Calculated properties

evGW@r2SCAN gives PbLi2GeSeS3 (space group Cm) (remark: doubtful: the result may have an error that comes from the set-up or the analysis) a calculated band gap of 2.84 eV.